First-principles data

Within ωB97M-V with measured sublimation enthalpies, the reaction Cu(P(CH3)3)Cp(g) + 1/2 Al(C2H5)3(g) → Cu(s) + 1/2 Al(C2H5)2Cp(g) + 1/2 CpH(g) + P(CH3)3(g) + 1/2 C2H4(g) (remark: this method missed its lab check) is found to have a ΔH_rxn(298 K) of -0.03 eV.
Within ωB97M(2) with measured sublimation enthalpies, the reaction W(C6H6)2(g) + 15 O3(g) → W(s) + C6H6(g) + 6 CO2(g) + 15 O2(g) + 3 H2O(g) (remark: the same calculation in ωB97M-V missed its lab check) is found to have a ΔH_rxn(298 K) of -61.78 eV.